Computed values

Within r2SCAN+rVV10, an Al atom (in C3H8AlO2; bonded to 2 O, and to 2 O of the surface) of the adsorbed product of the step O-AlMe(OiPr)* + H2O → O-Al(OH)(OiPr)* + CH4 (earlier: AlMe2(OiPr) monomer binds at O-H and loses Me as CH4) on hydroxylated monoclinic HfO2(-111) surface (2.3 terminal OH/nm², 2.3 bridging OH/nm²) (adsorbed at a surface density of 0.76 × 10¹⁴ per cm²) (remark: the product may have lower forms) is found to have a min. Al-O bond distance of 1.70 Å, a longest Al–O bond of 1.79 Å, a distance from Al to the nearest surface O atom of 1.73 Å, a longest Al–O(surf) bond length of 1.81 Å and a z coordinate relative to the highest non-hydrogen atom of the slab without adsorbate of 0.7 Å.
A surface Al atom (bonded to 3 O, and to O of the adsorbate; 0.3 Å above the adsorbate-free surface's top heavy atom; one of 3 alike) beside intact adsorbed Ti(OMe)4 on bare (0001) surface of α-Al2O3 (adsorbed at a surface density of 0.73 × 10¹⁴ per cm²) was studied in r2SCAN+rVV10, where its min. Al-O bond distance equals 1.71 Å, its longest Al–O bond equals 1.78 Å and its Al–O bond length to the adsorbate equals 1.81 Å.